According to HSE06-D3(BJ)//r2SCAN+rVV10, the reaction O-Ga(NMe2)2* + H → O-Ga(NMe2)* + HNMe2 (ligand's removal by a hydrogen atom; following O-H* + Ga(NMe2)3 → O-Ga(NMe2)2* + HNMe2; the grafted Ga is bonded to one O and one OH of the surface) on SiO2(101) surface (α-cristobalite) bearing 4.9 OH/nm² as single silanols (lateral cell area of 1.63 nm²) (remark: not checked against measurements; the saddle may be that of another motion) has an activation barrier (from the adsorbed state) of 0.16 eV, a transition-state energy (relative to the separated reactants) of 0.12 eV, a reverse barrier (from the adsorbed products) of 1.82 eV and an overall barrier (largest rise from any state to a later one, desorption included) of 0.93 eV.

At the optB88-vdW//rev-vdW-DF2 level, the reaction HCN* → CN* + H* on Ir(111) precovered with 6.8 CN per nm² (1.03 nm² cell) (remark: the same calculation in rev-vdW-DF2 missed its lab check on clean surfaces' barriers; the barrier may be too high, as the path starts above the reactants' lowest state; the layer rearranges into a higher form than its reference, and a lower one may exist; the search may have missed a lower arrangement of the layer) shows an activation barrier from the adsorbed reactant of 1.87 eV, an energy of the transition state relative to the gas-phase reactant of 0.39 eV and an energy of the transition state less that on the clean surface, both relative to the gas of 0.57 eV.

At the r2SCAN+rVV10 level, the band of the bend of OH bonded to In and Zr (the higher in wavenumber of 2 such; one mode per cell) at the reacting site before the step O-ZrCl3* + H2O → O-ZrCl2(OH)* + HCl (earlier: ZrCl4 binds at O-H and loses Cl as HCl) on amorphous InGaZnO4 with 6.9 OH/nm² (A_cell = 1.2 nm²) (remark: not checked against measurements; one small patch, and a learned potential made the glass; other bonds also changed, which the equation doesn't show) shows an infrared intensity (per cell, field normal to the surface) of 16 km/mol.

At the PBEsol on rescaled r2SCAN geometries level, a freestanding (001) thin film (t = 1.14 nm) of TaP in I4_1md, tetragonal (8-atomic-layer asymmetric slab, ordered N adsorption on the Ta-terminated top side at 9 × 10¹⁴ atoms/cm², 300 K, conduction along the high-conductance in-plane <100> axis) (remark: not checked against measurements) shows a ballistic conductance per width of 6.18 G₀/nm, a ballistic conductance per cross-sectional area of 0.423 ×10¹⁵ S/m², a ratio to the bulk's ballistic conductance per area of 8.29 and a ratio to the bulk's conductivity (at the same constant relaxation time) of 6.29.

According to RPBE-D3//r2SCAN+rVV10, MeOH adsorbed on bare α-Al2O3(1-102) (coverage 0.82 per nm², intact) has an adsorption energy (negative if bound) of -1.56 eV.

According to r2SCAN+rVV10, CF2 on a fluorinated bixbyite Y2O3(111) slab with 9.3 surface F per nm² (undissociated, 0.52 molecules/nm²) (remark: one of several forms of this termination; at best metastable, as a reacted form is lower in r2SCAN+rVV10) has a net Bader charge on the adsorbate of -0.18 e and a vacuum level shift on adsorption of 0.45 eV.

At the transition-state theory on RPBE//r2SCAN+rVV10 level, the etch step *W + *I → WI(g) (the W is an adatom, and takes I from the terrace) on W(110) bearing 0.9 terrace I per nm² (A = 1.13 nm² per surface cell) (remark: not checked against measurements; a higher saddle may lie on the way; the products lie above the transition state; the saddle may be that of another motion) shows a log10 of the rate constant of crossing the barrier in s⁻¹ (25 °C) of 5.5, a log10 of the rate constant of crossing the barrier in s⁻¹ (250 °C) of 8.5 and a log10 of the rate constant of crossing the barrier in s⁻¹ (600 °C) of 10.0.

According to LAK on r2SCAN geometries, an O atom (bonded to 3 In and 1 Zn; 2.83 Å from the defect) at interstitial H (charge +1; as a hydroxyl; nearest metals Zn at 2.4 Å, In at 2.5 Å, In at 2.6 Å, In at 2.7 Å and In at 3.0 Å) in amorphous In-Ga-Zn oxide (In:Ga:Zn = 5:1:6) (remark: such values missed their lab check; a learned potential made the glass; the structure isn't a minimum in HSE06) has a quadrupole coupling C_Q of ¹⁷O of -1.59 MHz.

According to r²SCAN, an interstitial oxygen atom (O_i) in CoSi2 in Fm-3m, cubic (ground-state interstitial configuration, 2 Si nearest neighbours of O, Co host atoms displaced from ideal positions, μ_O from O2 gas) (remark: not checked against measurements) has a solution energy (without zero-point energy) of -1.03 eV and a solution energy (with zero-point energy) of -1.01 eV.

At the ωB97M-V//ωB97X-D3(BJ) level, the gas-phase dissociation Ti(vinyl)(NMe2)3⁻ → Ti(vinyl)(NMe2)2 + NMe2⁻ (remark: not checked against measurements) shows a dissociation energy at 0 K of 3.45 eV.

According to DD-r2SCAN, the titanium–carbon complex (Ti_Si–C_Si) in beta-Si3N4 in P6_3/m, hexagonal (most stable configuration of each charge state) (remark: the supercell may bias an open shell's anisotropy; not checked against measurements) has a lowest principal value of the elastic dipole (positive if it expands the crystal) (charge +1, Fermi level at the valence band top) of -4.6 eV, a middle principal value of the elastic dipole (positive if it expands the crystal) (charge +1, Fermi level at the valence band top) of -2.9 eV and a highest principal value of the elastic dipole (positive if it expands the crystal) (charge +1, Fermi level at the valence band top) of 17.1 eV.

At the HSE level, a substitutional tellurium impurity at the selenium site (Te_Se) in GeAsSe in Pnna, orthorhombic (remark: this charge state isn't settled) shows a distance from the Te atom to its nearest neighbour, Ge (charge +1) of 2.57 Å and a displacement of the Te atom from the lattice site (charge +1) of 0.21 Å.

At the GGA-PBEsol level, the band of the rock of CH3 bonded to Al (2 modes per cell) at the reacting site before the step AlMe2* → AlMe* + Me* (earlier: AlMe3 monomer dissociates at its bond to Me) on pristine Ru(0001) (A_cell = 1.0 nm²) (remark: not checked against measurements; one Me had left the Al atom beforehand, which the equation doesn't show; other bonds also changed, which the equation doesn't show) shows an infrared intensity (per cell, field normal to the surface) of 0.0 km/mol.

At the RPBE on r2SCAN geometries level, an interstitial gold atom (Au_i) in MoP in P-6m2, hexagonal (remark: not checked against measurements; it pushes an atom of P off its site) shows a solution energy (against bulk Au) of 6.89 eV.

According to RPBE on r2SCAN geometries, the N knock-on in BN (hexagonal BN structure, bonded to 3 B, 192-atom cell at 0 K, at r2SCAN+rVV10's lattice, kicked about 3° off [0001], 88° from pointing at a bonded neighbour, on a line that passes 0.2 Å from the B atom 3.2 Å ahead, one trajectory after a recoil of 32.6 eV) (remark: not checked against measurements) has an energy stored in the relaxed damage of 9.55 eV.

According to HSE, an interstitial nickel atom (Ni_i) in m-HfO2 (spin magnetic moments of 1 and 0 μB in charge states +3 and +2, respectively) has a mass-weighted displacement ΔQ between the charge states (+3/+2) of 2.44 amu^½ Å and a largest displacement of an atom between the charge states (+3/+2) of 0.21 Å.